Simulation summary

According to HSE06, the (010) surface of Sr2HfBiO6 (P21/c) (6.0 Å film) (remark: doubtful: a missing or small moment may come from starting with too little spin, or none) has a work function Φ of 5.17 eV.
At the HSE06 level, a (100) slab of Zr5NbC5 (C2/m) (4.9 Å thin film) shows a work function Φ of 3.42 eV.
At the r2SCAN level, a (10-11) slab of Ni2CuAl4 (R-3m) (10.4 Å thin film) shows a work function Φ of 4.37 eV.
According to HSE06, a (100) slab of LaRhGa (P4/nmm) (4.3 Å thin film) has a work function Φ of 3.36 eV.
According to BEEF-vdW, a (010) slab of Zr3C2O (C2/m) (4.9 Å thin film) has a work function Φ of 3.21 eV.
According to PBEsol, a (10-11) slab of Ag4In (R-3m) (7.7 Å thin film) has a work function Φ of 4.14 eV.
At the r2SCAN+rVV10 level, a (110) slab of Co3CuAl4 (P2/m) (6.9 Å thin film) shows a work function Φ of 4.69 eV.
At the PBEsol level, a V_{Ti}× center (next to 4 S and 2 Se) in a sheet of ordered Hf0.6Ti0.4S0.8Se1.2 (30-atom host supercell) (remark: doubtful: the cell, or its vacuum, may be too small for this result) shows a work function Φ of 6.00 eV.
At the PBEsol level, a (110) slab of Zr3AuC (Cmcm) (6.5 Å thin film) shows a work function Φ of 3.21 eV.
According to LDA, the (110) surface of Ti2ZnAl (P4/mmm) (7.9 Å film) has a work function Φ of 3.67 eV.
At the HSE06 level, the (010) surface of Hf5Zn (Cmmm) (12.9 Å film) shows a work function Φ of 3.60 eV.
At the vdW-DF3-opt1 level, a (110) slab of HfNb2Mo8 (C2/m) (9.3 Å thin film) shows a work function Φ of 4.01 eV.